DFT results

Rb4HgPu3S8 (space group R-3m) / HSE06 / calculated band gap 0.00 eV